crystal, space group, theory, volume [Å³/atom]
BaNiSnGe2, "I4mm, tetragonal", SevenNet-l3i5 (machine-learned potential), 23